silanol-terminated SiO<sub>2</sub> (α-cristobalite, (101) face) with 4.9 single ≡Si–OH sites per nm², surface O atom (bonded to Si, and to B of the adsorbate; 0.3 Å below the adsorbate-free surface's top heavy atom) beside the adsorbed product of the step O-H* + BBr3 → O-BBr2* + HBr, at a coverage of 0.61/nm²; PBEsol ΔSCF on r2SCAN+rVV10 geometries (remark: its lab check passed, but had no case like this; the product may have lower forms); core-level O 1s binding energy (from the vacuum level of the adsorbate-free surface, calibrated to one measured line): 538.60 eV; core-level O 1s binding-energy shift (relative to the substrate's own line): 0.66 eV